Computed values

Compound; Space group; Case; Method; Remark; Result
ScSbTe2Se; -; free-standing 2D crystal; GGA-PBE; doubtful; conduction band minimum below the vacuum level 4.52 eV
ScBN2; No. 156; -; GGA-PBE; without LO-TO splitting; highest optical phonon frequency at Γ 1103 cm⁻¹
NbW2Mo3; No. 12; +1.6% biaxial strain in the (001) plane; PET-MAD-S 1.6 (machine-learned potential); -; "energy relative to the unstrained structure 8.699 meV atom⁻¹; half-trace of the in-plane stress tensor (compression negative) 5.331 GPa"
Fe2Co; R32; -2.25% biaxial strain in the (0001) plane; GGA-PBEsol; doubtful; energy relative to the unstrained structure 23.08 meV atom⁻¹